First-principles data

formula  case  functional  remark  minimum Si(ads)-Si(surf) bond distance [Å]
atomic Si adsorbed on Si-terminated tetragonal WSi2(112) precovered with 16.9 Si per nm²  surface cell area 1.24 nm²  rev-vdW-DF2  the surface itself rearranges; the layer rearranges into a lower form than its reference; the layer has a lower arrangement that the search missed  2.37